Simulation summary

CuAu4Sn (space group R3, #146) by r2SCAN -> total magnetic moment per atom 0.00 μB/atom
xenotime YPO4 (space group I41/amd) by r2SCAN -> total magnetic moment per atom 0.00 μB/atom